monoclinic GeLi₂PbSe₄ (Cm)
functional: DFT (r2SCAN)
electrons per atom (filled shells, Se 4p): 4.7
band centre from the valence band top (filled shells, Se 4p): -1.90 eV

tetragonal GeMgRh₂ (P4/mmm)
functional: DFT (r2SCAN)
states at the Fermi level per eV per atom of its element (Rh 4d): 0.56
states at the Fermi level per eV per atom of its element (Ge 4s): 0.057
states at the Fermi level per eV per atom of its element (Ge 4p): 0.28

monoclinic Au₆CuSn (C2/m)
functional: DFT (r2SCAN)
resistivity times mean free path along worst axis: 18.1 ×10⁻¹⁶ Ω m²

orthorhombic CuIn₄IrSc₂ (Amm2)
functional: DFT (r2SCAN)
wavelength (dip in reflectance): 480 nm
reflectance (dip in reflectance): 48 %

YOsGeSi (P21/m)
functional: DFT (r2SCAN)
absorption of a small sphere in water (400 to 700 nm): 11 μm²/μm³
absorption of a small sphere in water (700 to 1350 nm): 6.9 μm²/μm³

orthorhombic ClO₂Pa (Cmcm)
functional: r2SCAN + spin-orbit coupling
r2SCAN gap with the coupling: 2.49 eV

triclinic P₂S₆Zn₂ (P1̄)
functional: r2SCAN+rVV10
electron mass within layers: 0.67 m_e
electron density of states mass: 1.6 m_e
effective density of conduction states at 300 K: 4.9e+19 per cm³
distance to the next conduction band: 0.06 eV
hole mass: 1.1 m_e
hole mass within layers: 1.1 m_e

tetragonal ordered HgBr₀.₅Cl₀.₅ (I4mm)
functional: r2SCAN+rVV10
mean Bader basin volume (Hg): 27.0 Å³
mean Bader basin volume (Br): 31.5 Å³
mean Bader basin volume (Cl): 28.1 Å³

orthorhombic Bi₄RbS₆ (Cmcm)
functional: r2SCAN+rVV10
states at the Fermi level per eV per atom of its element (Bi 6s): 0.006
states at the Fermi level per eV per atom of its element (Bi 6p): 0.30
states at the Fermi level per eV per atom of its element (S 3p): 0.054

CaPd8 (I4/mmm)
functional: DFT (r2SCAN)
plasma frequency: 4.54 eV
rms Fermi velocity: 3.15 ×10⁵ m/s
resistivity times mean free path: 9.34 ×10⁻¹⁶ Ω m²
lowest plasma frequency: 4.44 eV
highest plasma frequency: 4.72 eV
resistivity times mean free path along best axis: 8.75 ×10⁻¹⁶ Ω m²

orthorhombic Cu₂IrO₆ (Pnnm)
functional: DFT (r2SCAN)
interband ε2 (3 eV): 4.7
interband ε2 (5 eV): 2.3

tetragonal Au₂BaGa₆ (P4/mmm)
functional: DFT (r2SCAN)
states at the Fermi level: 0.30 per eV per atom